Simulation summary

- elementary step N₂* → 2N* on the W(110) surface: r2SCAN+rVV10//rev-vdW-DF2 (remark: not checked against measurements) ΔE_r (each adsorbed species calculated separately) -2.31 eV
- breakdown of CH₃NH already adsorbed on Al/Rh-terminated RhAl(110) into CH₃* and NH*: r2SCAN+rVV10//rev-vdW-DF2 (remark: not checked against measurements) ΔE_r (each adsorbed species calculated separately) -0.28 eV
- breakdown of Ir(C₂H₅)(CO)₃ already adsorbed on Al/Ir-terminated IrAl(110) into Ir(CO)₃* and C₂H₅*: r2SCAN+rVV10//rev-vdW-DF2 (remark: this method puts whole depositions too far uphill) ΔE_r (each adsorbed species calculated separately) -0.05 eV
- the reaction CHOH* → COH* + H* on Ni/Si-terminated NiSi(111): rev-vdW-DF2 (remark: not checked against measurements) ΔE_r (each adsorbed species calculated separately) 0.21 eV